{"formula": "Sn2TiSi3O12", "sg": "P2, monoclinic", "case": "(100) plane strained biaxially by +1%", "xc": "PBEsol", "me* [m_0]": 0.87}